[scalar-relativistic r²SCAN] neutral Si atom interacting with a neutral Pb atom in vacuum, lowest electronic state found, classical scattering, repulsive part of the potential, Si projectile on a stationary Pb target, lab-frame energy (remark: not checked against measurements): nuclear stopping cross-section S_n(E) at E = 114 eV = 101 eV Å², nuclear stopping cross-section S_n(E) at E = 341 eV = 187 eV Å², nuclear stopping cross-section S_n(E) at E = 1136 eV = 333 eV Å², nuclear stopping cross-section S_n(E) at E = 3407 eV = 500 eV Å²
[scalar-relativistic r²SCAN] an isolated pair of neutral Mn and Ga atoms, lowest electronic state found, classical scattering by the repulsive part of the potential, Mn striking Ga at rest, by laboratory energy (remark: not checked against measurements): nuclear stopping cross-section S_n(E) at E = 179 eV = 316 eV Å², nuclear stopping cross-section S_n(E) at E = 536 eV = 575 eV Å², nuclear stopping cross-section S_n(E) at E = 1788 eV = 983 eV Å², nuclear stopping cross-section S_n(E) at E = 5364 eV = 1530 eV Å²
[scalar-relativistic r²SCAN] neutral Ti atom interacting with a neutral Hg atom in vacuum, lowest electronic state found, classical scattering, repulsive part of the potential, Ti projectile on a stationary Hg target, lab-frame energy (remark: not checked against measurements): nuclear stopping cross-section S_n(E) at E = 124 eV = 178 eV Å², nuclear stopping cross-section S_n(E) at E = 372 eV = 331 eV Å², nuclear stopping cross-section S_n(E) at E = 1239 eV = 613 eV Å², nuclear stopping cross-section S_n(E) at E = 3716 eV = 986 eV Å²
[scalar-relativistic r²SCAN] neutral C atom interacting with a neutral Rh atom in vacuum, lowest electronic state found, classical scattering, repulsive part of the potential, C projectile on a stationary Rh target, lab-frame energy (remark: not checked against measurements): nuclear stopping cross-section S_n(E) at E = 112 eV = 47.7 eV Å², nuclear stopping cross-section S_n(E) at E = 335 eV = 89.6 eV Å², nuclear stopping cross-section S_n(E) at E = 1117 eV = 145 eV Å², nuclear stopping cross-section S_n(E) at E = 3350 eV = 192 eV Å²
[scalar-relativistic r²SCAN] neutral Ar atom interacting with a neutral Ag atom in vacuum, lowest electronic state found, classical scattering, repulsive part of the potential, Ar projectile on a stationary Ag target, lab-frame energy (remark: not checked against measurements): nuclear stopping cross-section S_n(E) at E = 137 eV = 218 eV Å², nuclear stopping cross-section S_n(E) at E = 411 eV = 397 eV Å², nuclear stopping cross-section S_n(E) at E = 1370 eV = 715 eV Å², nuclear stopping cross-section S_n(E) at E = 4111 eV = 1050 eV Å²
[scalar-relativistic r²SCAN] neutral He atom interacting with a neutral Pb atom in vacuum, lowest electronic state found, classical scattering, repulsive part of the potential, He projectile on a stationary Pb target, lab-frame energy (remark: not checked against measurements): nuclear stopping cross-section S_n(E) at E = 102 eV = 7.49 eV Å², nuclear stopping cross-section S_n(E) at E = 306 eV = 11.5 eV Å², nuclear stopping cross-section S_n(E) at E = 1019 eV = 16.3 eV Å², nuclear stopping cross-section S_n(E) at E = 3058 eV = 19.3 eV Å²
[scalar-relativistic r²SCAN] neutral He atom interacting with a neutral Mg atom in vacuum, lowest electronic state found, classical scattering, repulsive part of the potential, Mg projectile on a stationary He target, lab-frame energy (remark: not checked against measurements): nuclear stopping cross-section S_n(E) at E = 707 eV = 185 eV Å², nuclear stopping cross-section S_n(E) at E = 2122 eV = 210 eV Å², nuclear stopping cross-section S_n(E) at E = 7072 eV = 210 eV Å², nuclear stopping cross-section S_n(E) at E = 21217 eV = 179 eV Å²
[scalar-relativistic r²SCAN] neutral K atom interacting with a neutral Ta atom in vacuum, lowest electronic state found, classical scattering, repulsive part of the potential, K projectile on a stationary Ta target, lab-frame energy (remark: not checked against measurements): nuclear stopping cross-section S_n(E) at E = 122 eV = 153 eV Å², nuclear stopping cross-section S_n(E) at E = 365 eV = 281 eV Å², nuclear stopping cross-section S_n(E) at E = 1216 eV = 504 eV Å², nuclear stopping cross-section S_n(E) at E = 3648 eV = 785 eV Å²